[optB88-vdW//rev-vdW-DF2] SiH(ads) on Rh(211), 1.07 nm² cell: adsorbate formation energy averaged over the layer, 0.9 nm⁻², with chemical potentials set by SiH4(g) and H2(g) = -2.48 eV, adsorbate formation energy averaged over the layer, 3.7 nm⁻², with chemical potentials set by SiH4(g) and H2(g) = -2.38 eV, adsorbate formation energy averaged over the layer, 5.6 nm⁻², with chemical potentials set by SiH4(g) and H2(g) = -2.17 eV, adsorbate formation energy averaged over the layer, 7.5 nm⁻², with chemical potentials set by SiH4(g) and H2(g) = -2.01 eV, adsorbate formation energy averaged over the layer, 9.4 nm⁻², with chemical potentials set by SiH4(g) and H2(g) = -1.91 eV, adsorbate formation energy averaged over the layer, 11.2 nm⁻², with chemical potentials set by SiH4(g) and H2(g) = -1.78 eV
[ωB97M-V//ωB97X-D3(BJ)] gas-phase dissociative electron attachment e⁻ + WF5(SMe) → WF4(SMe) + F⁻ (remark: not checked against measurements): thermochemical threshold at 0 K = 0.70 eV